Simulation summary

Task: estimate the N12-SX result for the (110) surface of MgVO3 in Cmcm (14.0 Å film).
Answer: theoretical E_g 3.31 eV